Computed values

crystal & space group & case & functional & mean distance from C to 2 N neighbours (for the defect's C, 72-site cell, one k-point) [Å] & mean distance from Be to 2 N neighbours (for the defect's Be, 72-site cell, one k-point) [Å] & net spin moment [μB] \\
\hline
wurtzite AlN & P63mc & Be on Al's site next to C on N's site, charge +4, C1 symmetry & DFT (r2SCAN) & 1.400 & 1.677 & 0 \\